Simulation summary

| compound | space group | case | theory | remark | result |
|---|---|---|---|---|---|
| Ga2NiRu | No. 123 | +4.5% shear deformation between [100] and [001] | PET-OMat-S (machine-learned potential) | - | E_strain 5.780 meV atom⁻¹; shear component of the stress tensor 3.101 GPa |
| Al2BaO6Zr | No. 44 | - | r²SCAN | - | electron band mass 1.54 m_0 |
| KO6YZr2 | No. 38 | - | MACE-MPA-0+D3(BJ) (machine-learned potential) | without LO-TO splitting | highest phonon wavenumber at q = 0 (without LO–TO splitting) 786 cm-1 |
| ordered LiTa0.5Nb0.5O3 | No. 5 | - | GGA-PBE | - | V/N 12.5 Å3/atom |
| Cd6S3Se2Te | No. 8 | - | r²SCAN | - | theoretical bandgap energy 0.99 eV |
| Cu3Au-type Pt3Ti | - | - | GGA-PBEsol | doubtful | N(E) within ~0.2 eV of EF 0.379 states/eV per atom |
| Al2InN3 | No. 71 | - | PET-OMAD-S (machine-learned potential) | - | V/N 9.8 Å3/atom |
| Ba2Hf3O9Sr | No. 65 | - | GGA-PBE | doubtful: it includes the strain energy of another functional's geometry | formation energy -3.42 eV/atom |